DFT results

rhombohedral Cu₂Cd₃P₁₀ (space group R3m, #160), uniaxial ε_[1-100] = +1%, ε_⊥ = 0 by DFT (PBE) (remark: doubtful) -> electron band mass 0.23 m₀
orthorhombic MgZnSe₂ (space group Pmn2₁, #31) by SevenNet-0+D3(BJ) (machine-learned potential) -> formation energy per atom -0.95 eV atom⁻¹
hexagonal caesium bromide (space group P6₃/mmc, #194) by r2SCAN meta-GGA -> V/N 60.9 A^3/atom
hexagonal tin monocarbide (space group P6₃mc, #186), -2.4% [1-100] uniaxial strain by DFT (PBEsol) -> length of lattice vector a 3.495 angstrom, c-axis lattice parameter 11.65 angstrom, density 6.939 g/cm^3, average nearest-neighbour interatomic distance 2.155 angstrom, shortest C–neighbor distance in the first coordination shell 2.154 angstrom, longest C bond length in the first coordination shell 2.178 angstrom
trigonal NaNiTiF₆ (space group P321, #150) by PBE+U -> largest on-site spin moment 1.840 μB
monoclinic AlBP₂ (space group Cm, #8) by DFT (PBEsol) -> formation energy per atom -0.07 eV atom⁻¹
Mo₂SeS₃, 2D slab, biaxial in-plane strain ε = +0.8% by Stillinger-Weber (force field) (remark: without LO-TO splitting) -> highest-frequency Γ mode without LO–TO splitting 498 1/cm
hexagonal LaH₂F (space group P6/mmm, #191) by DFT (PBEsol) (remark: without LO-TO splitting) -> highest-frequency Γ mode without LO–TO splitting 1117 1/cm